r2SCAN+SOC run on W₄Ta (space group I4/m, no. 87), neutral Ta vacancy defect, 25-atom simulation cell, Ta-rich chemical potentials (remark: doubtful: it includes the strain energy of another functional's geometry) finished: defect formation enthalpy ΔH_f = 4.9 eV
PBEsol run on Cd₇S₄Se₂Te (space group R3m, no. 160), neutral Se vacancy defect (site 2 of 2), 42-atom simulation cell, with respect to the elemental phases finished: defect formation enthalpy ΔH_f = 2.7 eV
PBEsol run on ZrNiGe2 (space group P4/nmm), neutral Zr vacancy, 32-atom cell, from the pure elements finished: defect formation enthalpy ΔH_f = 3.8 eV
SevenNet-0 (machine-learned potential) run on AlBAs₂ (space group P1, no. 1), neutral As vacancy defect (site 1 of 6), 24-atom simulation cell, with respect to the elemental phases finished: defect formation enthalpy ΔH_f = 2.6 eV
LDA run on β-Ni₂P₂O₇, neutral O vacancy defect (site 3 of 3), 33-atom simulation cell, with respect to the elemental phases (remark: not the ground state; doubtful: it includes the strain energy of another functional's geometry) finished: defect formation enthalpy ΔH_f = 4.3 eV
optB88-vdW run on HfV8W3 (space group P3m1), neutral W vacancy (next to 3 Hf, 12 V and 1 W), 36-atom cell, from the pure elements (remark: doubtful: it includes the strain energy of another functional's geometry) finished: defect formation enthalpy ΔH_f = 5.3 eV
SevenNet-0 (machine-learned potential) run on AlPt₂Hf₂Sb (space group Fdd2, no. 43), neutral Sb antisite on the Al site, 24-atom simulation cell, with respect to the elemental phases finished: defect formation enthalpy ΔH_f = 0.3 eV
PBEsol run on Sn₃Ni₂IrLa₃ (space group P31m, no. 157), neutral Ir antisite on the La site, 27-atom simulation cell, with respect to the elemental phases finished: defect formation enthalpy ΔH_f = 3.5 eV
HSE06 run on Pd₂PtRu₃Si₃ (space group Pm, no. 6), neutral Pt vacancy defect, 36-atom simulation cell, with respect to the elemental phases (remark: doubtful: it includes the strain energy of another functional's geometry) finished: defect formation enthalpy ΔH_f = 2.0 eV
optB88-vdW run on HfTiAsP (space group P63mc), neutral Ti vacancy, 32-atom cell, from the pure elements (remark: doubtful: it includes the strain energy of another functional's geometry) finished: defect formation enthalpy ΔH_f = 3.0 eV
r2SCAN run on Al₃Ga₃P₄As₂ (space group Cm, no. 8), neutral P antisite on the Al site (next to 1 As and 3 P), 36-atom simulation cell, with respect to the elemental phases finished: defect formation enthalpy ΔH_f = 3.3 eV
PBEsol run on Zr₅Si₂As (space group Fmmm, no. 69), neutral As vacancy defect, 32-atom simulation cell, with respect to the elemental phases finished: defect formation enthalpy ΔH_f = 5.6 eV